Computed values

1. HoAl3 [Pm-3m], (210) surface: r²SCAN work function 3.47 eV